Computed values

At the HSE06 level, SrCu$_{2}$SiS$_{4}$ (I$\bar{4}$2m) shows an average electron effective mass of 0.47 m_e. According to HSE06, In$_{4}$AsP$_{3}$ (Cm) has an average electron effective mass of 0.07 m_e.